Calculated properties

HSE06 gives the (010) surface plane of BiSc6Se3 (P2_1/m, no. 11) (7.7 Å slab) a work function of 3.4 eV.